Calculated properties

compound & space group & case & method & remark & result \\
\hline
glassy WO3 & - & one He atom, lowest-energy site in one cell, centered 3.01 Å from the nearest atom of the pristine glass, shortest contact He–O 3.02 Å & PBE0-D3(BJ) on r²SCAN+rVV10 geometries & not checked against measurements; a learned potential made the glass; its cells are open ones, with large voids & incorporation energy E_inc (free-gas reference, negative means bound) -0.04 eV \\
hydroxylated α-Al2O3(0001), with 5.1 terminal OH and 5.1 bridging OH per nm² & - & surface O atom (bonded to 2 H and Al; donating an H bond to Cl; level with the adsorbate-free surface's top heavy atom; one of 2 alike) beside reacted HCl (split into Cl (with no bond to the surface) and H (on O)), coverage 0.73 per nm² & HSE06 ΔSCF on r²SCAN+rVV10 geometries & its lab check passed, but had no case like this; other products may be lower & O 1s core ionization energy (relative to the vacuum level of the surface with no adsorbate, calibrated using one experimental peak) 540.50 eV; oxygen 1s core-electron binding energy shift (ΔCEBE) from the same level in the substrate 4.02 eV \\
gas-phase dissociative electron attachment e⁻ + Co(EtCp)H → CoH⁻ + EtCp & - & - & CCSD(T)//ωB97X-D3(BJ) & not checked against measurements; a ground state's spin is unsure & 0 K thermochemical threshold energy 3.01 eV \\
Al-N bond cleavage of Al(NH2)2(NH3)-NHAl(NH2)2(NH3) by aqueous H2O2 on a path conserving the O-O bond of H2O2, with Al(NH2)2(NH3)-NHAl(NH2)2(NH3) a cluster model of AlN & - & 3 additional explicit H₂O, etchant at 1 mol L⁻¹, path starting with binding of the new group at the metal center & LC-ωPBE-D3(BJ)/SMD//B3LYP-D4 & this method missed its lab check; includes the metal's uptake of water; the metal may hold too few waters; forms with a further bridge, which can be much lower, were left out & ΔG_RC relative to isolated reactants (T = 25 °C) -227.1 kJ/mol; G_rel of the 1st TS (forming Al–O bond, 25 °C, zero at separated reactants) -189.0 kJ/mol; Gibbs free energy of the intermediate (bond intact, new non-water ligand on the metal) relative to the separated reactants at 25 °C -238.1 kJ/mol; G(TS2) − G(separated reactants) for the Al–N bond-breaking step at 25 °C -191.0 kJ/mol; Gibbs free energy of the product complex relative to the separated reactants at 25 °C -236.7 kJ/mol \\
non-crystalline In-Ga oxide of metal composition In:Ga = 1:5 & - & metal with a share of the trapped electrons at interstitial H (charge -1; with two electrons trapped on metals) & r²SCAN & such values missed their lab check; a learned potential made the glass; some sites may ionize in a larger cell; some sites aren't minima in HSE06; most sites include a lasting rearrangement of the glass; most sites are probably less stable than at charge +1 & mean abs(C_Q) of ⁷¹Ga for 35 sites with Ga as that atom 23.8 MHz; ⁷¹Ga nuclear quadrupole coupling constant C_Q (smallest absolute value, 35 sites with Ga in that position) 12.1 MHz; magnitude of the strongest ⁷¹Ga NMR quadrupolar coupling C_Q among 35 such Ga sites 39.4 MHz; 1σ spread in the absolute ⁷¹Ga quadrupole coupling constant C_Q across 35 sites where the atom is Ga 6.4 MHz; average absolute ⁷¹Ga C_Q of the 32 Ga sites with 3 O bonds 23.9 MHz; average absolute ⁷¹Ga C_Q of the 3 Ga sites with 4 O bonds 22.6 MHz \\
HfO2 & Pca21 & C on O's site next to Si on Hf's site, charge +4, at a 4-fold site of O, C1 symmetry & PBEsol at r²SCAN's lattice & - & mean separation of the defect's carbon atom from 2 neighbouring oxygen atoms 1.283 Å; mean separation of the defect's silicon atom from 2 neighbouring oxygen atoms 1.677 Å \\
the reaction Ni(CH2CHCH2)(Cp)* → Ni(Cp)* + CH2CHCH2* on Ni/Si-terminated NiSi(111) precovered with 2.6 H per nm² & - & 1.16 nm² cell & harmonic transition-state theory on r²SCAN+rVV10//rev-vdW-DF2 & the same calculation in rev-vdW-DF2 missed its lab check on clean surfaces' barriers; the barrier may be too high, as the path starts above the reactants' lowest state; the layer rearranges into a higher form than its reference, and a lower one may exist; may be too fast, as any rise to the separated fragments isn't counted & log10 of the reactive sticking probability at 300 °C, assuming no blocking by the layer -0.7 \\
HfC & Fm-3m & Au migration by the vacancy mechanism, on C's site, paired with a vacancy of C, rich limits set by the pure elements or spontaneous vacancies, ignoring other compounds & optB86b-vdW on r²SCAN geometries & the same calculation in r2SCAN missed its lab check; diffusion in real samples may be far faster & activation energy of diffusion with equilibrium vacancies, Hf-rich 3.74 eV; activation energy of diffusion with equilibrium vacancies, C-rich 5.16 eV \\
clean TiN(100) surface & - & Ge atom (bonded to 4 Cl) of intact adsorbed GeCl4, surface coverage 0.86 nm⁻² & r²SCAN on r²SCAN+rVV10 geometries & partly dissociated, with a bond stretched by over 18% & initial-state Bader charge of Ge (no core hole) 1.14 e; Bader charge on Ge in the core-hole state, including the charge of the hole 0.92 e; adsorbate's uptake of Bader electrons in response to core ionisation (overstates the charge transfer) 0.99 \\
wurtzite GaN & P63mc & B on Ga's site next to Li on Ga's site, charge -1, C1 symmetry, local vibrational mode: the 2nd highest of 9 & HSE06 at r²SCAN's lattice & may lie within the host's longitudinal optical band & harmonic wavenumber 777 cm⁻¹ \\
Ir(CH2CHCH2)3 on NH/Ir(111) at a precoverage of 3.7 NH/nm² & - & surface cell area 1.61 nm² & rev-vdW-DF2 & the layer rearranges into a lower form than its reference; the search may have missed a lower arrangement of the layer & smallest bond length between C of the adsorbate and Ir of the surface 2.15 Å; max. Ir-C bond length (adsorbate) 2.17 Å; maximum C–C bond distance in the adsorbate 1.48 Å \\
LaF3 (0001) & - & ligand transfer F* + TiCl4 → Cl* + TiFCl3, which hands Cl to a top La atom (originally bonded to 9 F; already with 1 Cl in place of as many F), 1.33 nm² surface cell & HSE06-D3(BJ)//r²SCAN+rVV10 & r2SCAN+rVV10 missed its lab check on barriers; a lower path may exist; other bonds change too & ΔE‡ relative to the adsorbed state 0.44 eV; E_TS relative to the separated reactants -0.98 eV; E_a,rev (from the adsorbed products) 0.83 eV; overall barrier height with desorption, max(E_j − E_i) for state j after state i 1.38 eV \\